DFT results

Within HSE06 with spin-orbit coupling, lithium indium sulfide (LiInS<sub>2</sub>) in #58 is found to have a HSE06 direct–fundamental gap difference including SOC of 0.05 eV and a SOC-induced band gap narrowing (HSE06) of 0.00 eV. Within HSE06 with spin-orbit coupling, F<sub>4</sub>KMoNaO<sub>2</sub> in #129 is found to have a HSE06 direct–fundamental gap difference including SOC of 0.00 eV and a SOC-induced band gap narrowing (HSE06) of 0.00 eV. Within HSE06 with spin-orbit coupling, petzite (Ag3AuTe2) is found to have a HSE06 direct–fundamental gap difference including SOC of 0.03 eV and a SOC-induced band gap narrowing (HSE06) of 0.08 eV. indium aluminum arsenide (In<sub>3</sub>Al<sub>5</sub>As<sub>8</sub>) in #81 was studied in HSE06 with spin-orbit coupling, where its HSE06 direct–fundamental gap difference including SOC equals 0.00 eV and its SOC-induced band gap narrowing (HSE06) equals 0.11 eV. lithium barium gallium antimonide (LiBa<sub>4</sub>GaSb<sub>4</sub>) in #4 was studied in HSE06 with spin-orbit coupling, where its HSE06 direct–fundamental gap difference including SOC equals 0.00 eV and its SOC-induced band gap narrowing (HSE06) equals 0.17 eV. Ag<sub>12</sub>Au<sub>4</sub>SeTe<sub>7</sub> in #146 was studied in HSE06 with spin-orbit coupling, where its HSE06 direct–fundamental gap difference including SOC equals 0.03 eV and its SOC-induced band gap narrowing (HSE06) equals 0.08 eV. gold selenide (AuSe) in #12 was studied in HSE06 with spin-orbit coupling, where its HSE06 direct–fundamental gap difference including SOC equals 1.20 eV and its SOC-induced band gap narrowing (HSE06) equals 0.03 eV. BiMgNaSeSr in #129 was studied in HSE06 with spin-orbit coupling, where its HSE06 direct–fundamental gap difference including SOC equals 0.00 eV and its SOC-induced band gap narrowing (HSE06) equals 0.51 eV. Within HSE06 with spin-orbit coupling, BH<sub>3</sub>HgTe in #82 is found to have a HSE06 direct–fundamental gap difference including SOC of 0.14 eV and a SOC-induced band gap narrowing (HSE06) of 0.06 eV. Within HSE06 with spin-orbit coupling, PbPo<sub>2</sub>Sn in #166 is found to have a HSE06 direct–fundamental gap difference including SOC of 0.13 eV, a SOC-induced band gap narrowing (HSE06) of 0.12 eV and a HSE06 band gap without SOC of 0.18 eV. Hg<sub>3</sub>K<sub>5</sub>NaPbSn<sub>2</sub> in #38 was studied in HSE06 with spin-orbit coupling, where its HSE06 direct–fundamental gap difference including SOC equals 0.23 eV, its SOC-induced band gap narrowing (HSE06) equals -0.06 eV and its HSE06 band gap without SOC equals 0.10 eV. Within HSE06 with spin-orbit coupling, thallium gold selenide (TlAuSe) in #63 is found to have a HSE06 direct–fundamental gap difference including SOC of 0.05 eV and a SOC-induced band gap narrowing (HSE06) of 0.23 eV. Within HSE06 with spin-orbit coupling, orthorhombic PdS2 in Pbca is found to have a HSE06 direct–fundamental gap difference including SOC of 0.84 eV and a SOC-induced band gap narrowing (HSE06) of 0.00 eV. Within HSE06 with spin-orbit coupling, PdS<sub>3</sub>Si in #51 is found to have a HSE06 direct–fundamental gap difference including SOC of 0.16 eV and a SOC-induced band gap narrowing (HSE06) of 0.00 eV. Within HSE06 with spin-orbit coupling, GePdS<sub>3</sub> in #12 is found to have a HSE06 direct–fundamental gap difference including SOC of 0.24 eV and a SOC-induced band gap narrowing (HSE06) of 0.00 eV. mercury thorium telluride (HgThTe<sub>2</sub>) in #225 was studied in HSE06 with spin-orbit coupling, where its HSE06 direct–fundamental gap difference including SOC equals 0.01 eV and its SOC-induced band gap narrowing (HSE06) equals 0.12 eV.